Simulation summary

Ga7Al3 (space group C2/m), (110) surface, 7.7 Å film | DFT (PBEsol) | theoretical bandgap energy: 0.0 eV
HfGeTe (space group P4/nmm, tetragonal), (100) surface, 7.7 Å film | SOGGA (remark: doubtful: it includes the strain energy of another functional's geometry) | surface energy σ: 1.4 J/m2
AgInSn (space group P2/m, monoclinic) | MACE-MPA-0 (machine-learned potential) | lowest q = 0 optical phonon frequency ν_opt (minus sign if imaginary): 34.11 1/cm
TiIr5 (space group Cmmm), neutral Ir-on-Ti antisite, 36-atom cell | DFT (PBEsol) | density of states N(E) averaged over approximately EF ± 0.4 eV: 0.838 states/eV per atom
U4ReOsAl6 (space group P-3m1, trigonal) | PBEsol+SOC | theoretical bandgap energy: 0.0 eV
ThIrSi3 (space group I4mm, tetragonal), neutral H_i, under -2% of biaxial strain in the (001) plane (on the ordered crystal's own axes), 25-atom cell | DFT (PBEsol) | density of states N(E) averaged over approximately EF ± 0.4 eV: 0.387 states/eV per atom
Pb3SSeTe (space group C2/m, monoclinic), (100) surface, 19.5 Å film | DFT (PBEsol) | surface energy σ: 0.4 J/m2
boron disulfide (BS2) (space group P21/c, monoclinic), Si_B (site 1 of 2), 1 in 16 | r²SCAN+D3(BJ) | total magnetization of the cell: 1 μB | largest local magnetic moment (spin contribution): 0.135 μB
SrAgZn2In (space group Imm2, orthorhombic) | DFT (r2SCAN) | density of states N(E) averaged over approximately EF ± 0.2 eV: 0.489 states/eV per atom
NaOsO3 (space group Pnma), (100) surface, 5.4 Å film | HSEsol+SOC (remark: doubtful: it includes the strain energy of another functional's geometry) | surface energy σ: 1.2 J/m2
TiZr2TaSe8 (space group C2/m, monoclinic) | r²SCAN+D3(BJ) | theoretical bandgap energy: 0.0 eV
UAsS (space group P4/nmm, tetragonal), (100) surface, 9.5 Å film | DFT (PBEsol) | density of states N(E) averaged over approximately EF ± 0.2 eV: 1.807 states/eV per atom | degree of spin polarisation around EF: 82.58 % | largest local magnetic moment (spin contribution): 1.971 μB
MgSnGe2O6 (space group C2/c, monoclinic), (001) surface, 8.0 Å film | hybrid DFT (HSE06) | VBM depth below vacuum: 6.9 eV
Ba2PbCaSe3S (space group P1, triclinic) | MS1 (remark: doubtful: it includes the strain energy of another functional's geometry) | ΔEf: -1.8 eV atom⁻¹
Hf2In4Ga (space group P4/mbm, tetragonal), (100) surface, 15.0 Å film | DFT (PBEsol) | density of states N(E) averaged over approximately EF ± 0.2 eV: 0.709 states/eV per atom
Ca2Pt4AuSn3 (space group P-4m2, tetragonal), neutral Va_Pt (site 1 of 3), 30-atom cell, from the pure elements | optB88-vdW (remark: doubtful: it includes the strain energy of another functional's geometry) | energy of formation: 0.9 eV
Pt3Pd3Ge2Si (space group P3, trigonal), neutral Va_Ge (3-fold site), 27-atom cell, from the pure elements | OFR2 (remark: doubtful: it includes the strain energy of another functional's geometry) | energy of formation: 2.5 eV
LaRhSn (space group P31m, trigonal), Ga_Sn, 1 in 9 | DFT (PBEsol) | density of states N(E) averaged over approximately EF ± 0.4 eV: 0.620 states/eV per atom
Sb4Te3 (space group R-3m, rhombohedral), Ru_Sb (6-fold site), 1 in 16 | hybrid DFT (HSE06) | theoretical HOMO-LUMO gap: 0.000 eV
Ti2TaGe2 (space group P4/mbm, tetragonal), (100) surface, 13.5 Å film | hybrid DFT (HSE06) (remark: doubtful: it includes the strain energy of another functional's geometry) | surface energy σ: 2.6 J/m2
ordered Ge0.8Si0.2 (space group C2/m, monoclinic), (100) surface, 5.7 Å film, hydrogen-capped | HSE06@PBE | CBM depth below vacuum: 2.9 eV
Zr5W (space group P-1, triclinic) | DFT (r2SCAN) | density of states N(E) averaged over approximately EF ± 0.4 eV: 1.256 states/eV per atom
RbSnSe2S (space group P-1, triclinic), Cl_Se (5-fold site), 1 in 12 | hybrid DFT (HSE06) (remark: doubtful: it includes the strain energy of another functional's geometry) | energy of substitution: 0.3 eV
BiF2Cl (space group Cmcm, orthorhombic) | DFT (PBEsol) | theoretical lowest direct band-gap energy E_dir: 3.488 eV